Simulation summary

* SiB4As3 (I-42m): r2SCAN meta-GGA density 4.56 g/cm³, energy above competing phases 180 meV/atom, cohesive energy 4.72 eV/atom, states at Fermi level 0.19 per eV per atom
* LaNiGa2 (Cmcm): r2SCAN meta-GGA density 7.08 g/cm³, energy above competing phases 8 meV/atom, cohesive energy 4.23 eV/atom, states at Fermi level 0.76 per eV per atom
* ordered Cd0.5Zn0.5As2 (Pc): r2SCAN meta-GGA density 5.22 g/cm³, energy above competing phases 19 meV/atom, cohesive energy 2.50 eV/atom
* Hf3Ti2TaN6 (C2/m): r2SCAN meta-GGA density 11.52 g/cm³, energy above competing phases 79 meV/atom, cohesive energy 7.18 eV/atom, states at Fermi level 0.40 per eV per atom
* CoOCl (Pmmn): r2SCAN+U+rVV10 density 3.92 g/cm³, energy above competing phases 104 meV/atom
* Ba2InUS6 (Pmn21): r2SCAN meta-GGA density 5.26 g/cm³, energy above competing phases 21 meV/atom, cohesive energy 4.75 eV/atom
* KAlSn5 (P3_121): r2SCAN+rVV10 density 4.82 g/cm³, energy above competing phases 62 meV/atom, cohesive energy 3.25 eV/atom
* CrO2 (Cmcm): r2SCAN+U density 4.17 g/cm³, energy above competing phases 119 meV/atom [experimental value: CrO2 (tetragonal, P42/mnm): density 4.89 g/cm³ (298 K)]
* KLi2Ba3Ag2Po2Te6 (Cmm2): r2SCAN+rVV10 density 6.17 g/cm³, energy above competing phases 13 meV/atom, cohesive energy 3.49 eV/atom, states at Fermi level 0.10 per eV per atom
* LiV2O4 spinel: SCAN density 4.16 g/cm³, states at Fermi level 0.12 per eV per atom
* Cs3Pt3In5 (P-6m2): r2SCAN meta-GGA density 5.25 g/cm³, cohesive energy 3.25 eV/atom, states at Fermi level 0.251 per eV per atom
* InGaO3 (R-3): r2SCAN meta-GGA density 6.94 g/cm³, energy above competing phases 44 meV/atom, cohesive energy 4.68 eV/atom
* AcCu2In (Fm-3m): r2SCAN+rVV10 density 9.02 g/cm³, energy above competing phases 154 meV/atom, cohesive energy 3.85 eV/atom, states at Fermi level 0.39 per eV per atom
* K12MoO6 (R-3): r2SCAN meta-GGA density 1.60 g/cm³, energy above competing phases 70 meV/atom, cohesive energy 2.92 eV/atom, states at Fermi level 0.29 per eV per atom
* ZnSe (Amm2): r2SCAN+rVV10 density 5.12 g/cm³, energy above competing phases 44 meV/atom, cohesive energy 2.98 eV/atom [experimental value: ZnSe (F-43m): cohesive energy 2.58 eV per atom (printed per chemical bond, four bonds per atom pair); ZnSe (cubic, F-43m): density 5.3 g/cm³]
* WReSi2 (P-6m2): r2SCAN meta-GGA density 12.24 g/cm³, energy above competing phases 197 meV/atom, cohesive energy 6.29 eV/atom, states at Fermi level 0.38 per eV per atom